First-principles data

H:Si$_{0.5}$Ge$_{0.5}$(100)-(2×1) with both atoms of every dimer singly H-terminated, adsorbed product of the step Si-H* + Sn(NMe2)4 → Si-Sn(NMe2)3* + HNMe2, surface concentration Γ = 0.82 nm⁻² / r2SCAN on r2SCAN+rVV10 geometries (remark: one random arrangement of the alloy; the product may have lower forms) / vacuum-level shift upon adsorption (vs. the adsorbate-free surface) -0.05 eV
α-cristobalite SiO$_2$(101) slab terminated by 2.4 Me3SiO and 2.4 OH groups per nm² of surface, intact adsorbed SiH2, surface concentration Γ = 0.61 nm⁻² / r2SCAN on r2SCAN+rVV10 geometries (remark: one of several forms of this termination; at best metastable, as a reacted form is lower) / vacuum-level shift upon adsorption (vs. the adsorbate-free surface) 0.23 eV
amorphous HfO2 with 6.7 OH per nm², adsorbed product of the step O-Hf(NEtMe)3* + H2O → O-Hf(NEtMe)2(OH)* + HNEtMe (earlier: Hf(NEtMe)4 binds at O-H and loses NEtMe as HNEtMe), coverage 0.84 per nm² / r2SCAN on r2SCAN+rVV10 geometries (remark: one small patch, and a learned potential made the glass; the product may have lower forms) / vacuum-level shift upon adsorption (vs. the adsorbate-free surface) 0.31 eV
hydroxylated wurtzite ZnO(0001) (5.6 bridging OH/nm²), adsorbed product of the step O-H* + ZrCp(NMe2)3 → O-Zr(C5H5)(NMe2)2* + HNMe2, surface concentration Γ = 0.92 nm⁻² / r2SCAN on r2SCAN+rVV10 geometries (remark: the slab has an unscreened polarization field; the product may have lower forms) / vacuum-level shift upon adsorption (vs. the adsorbate-free surface) 1.36 eV